At the HSE06 hybrid DFT level, hydrogen interstitial defect in a-In-Sn-O, In/Sn = 5/1 (Fermi level at the conduction band minimum, against ½H2) (remark: a learned potential made the glass; the activation energy is too high, to judge by measurements on In-Ga-Zn oxides) shows a SD over samples of E_f,min + Em,LR, q = +1 of 0.07 eV.
At the HSE06 (relaxed in HSE06) level, hydrogen interstitial defect in a-In-Si-O, In/Si = 14/1 (Fermi level at the conduction band minimum, against ½H2) (remark: a learned potential made the glass; the activation energy is too high, to judge by measurements on In-Ga-Zn oxides) shows a SD over samples of E_f,min + Em,LR, q = +1 of 0.06 eV.